## NbMoSe4 in #187
DFT-r2SCAN results
photon-energy span of the optically clear window above the lowest-lying plasmon mode: 0.17 eV
hyperbolic bandwidth: 0.23 eV
C*: 5
CIELAB L*: 70
CIELAB red–green component: -4
CIELAB yellow-blue coordinate b*: -2

## chalcopyrite CuGaTe2 in I-42d
r2SCAN+rVV10 results
largest principal value of the r2SCAN BTE lattice thermal conductivity tensor at 300 K: 13.21 W/mK

## Sc5Se4 in #87
DFT-r2SCAN results
formation energy from the elements: -1.5 eV per atom

## SrLu2O4 in #63
PBE0 results
volume per atom: 14 Å³ per atom

## Rb2Se2O5 in C2221
HSE06+D3 results
calculated direct band gap: 3.49 eV
calculated band-gap energy (incl. SOC): 3.49 eV
density: 4.19 g/cm3
E_hull (compound itself excluded from the hull): -10 meV/atom

## V2OF5 in #1
DFT-HSE06 results
calculated band-gap energy: 2.5 eV

## Ti6C2N in #12
DFT-r2SCAN results
volume per atom: 13 Å³ per atom

## LiYF4 in #88
r2SCAN0 results
formation energy from the elements: -4.2 eV per atom